* AlInSe$_{3}$ quintuple layer of α-In$_{2}$Se$_{3}$ type (Se-In-Se-Al-Se from the top), polar form with its fourfold metal at the bottom, uniform polarization reversal at fixed lattice: RPA@PBEsol on r2SCAN+rVV10 geometries (remark: not checked against measurements; not at this method's own saddle) switching barrier (from the polar form) 212.01 meV per 5-atom cell
* single quintuple layer of Ga$_{2}$S$_{2}$Se in the α-In$_{2}$Se$_{3}$ type with S-Ga-Se-Ga-S atomic sheets from the bottom, uniform P reversal, clamped lattice: r2SCAN+rVV10 (remark: not checked against measurements) switching barrier 70.39 meV per 5-atom cell
* an α-In2Se3-type monolayer of Al2S2Se (S-Al-Se-Al-S from the bottom), uniform polarization reversal at fixed lattice: r2SCAN (remark: not checked against measurements) switching barrier 94.36 meV per 5-atom cell